DFT results

α-cristobalite SiO2(101) slab bearing 4.9 NH2 per square nanometer of surface, band of the Si-N stretch of NH2 bonded to Hf and Si (mixed with the motion of the slab's own bonds; 2 modes per cell) at the reacting site after the step N-H* + HfCl4 → N-HfCl3* + HCl, 1.6 nm² per periodic cell by DFT-PBEsol (remark: not checked against measurements; one of several forms of this termination; the product may have lower forms; rough, from few k-points) -> in-plane infrared intensity Ix + Iy per cell 240 km/mol
Si(001)-2×1 with all other surface sites capped by H, band of the antisymmetric deformation of SiH3 bonded to Ge (2 modes per cell) at the reacting site after the step SiH4(g) → SiH3* + H* (at the two atoms of one dimer (bare Ge and bare Ge)), 2.4 nm² per periodic cell by rev-vdW-DF2 (remark: not checked against measurements; the product may have lower forms) -> per-cell infrared absorption intensity for light polarized normal to the surface 2.4 km/mol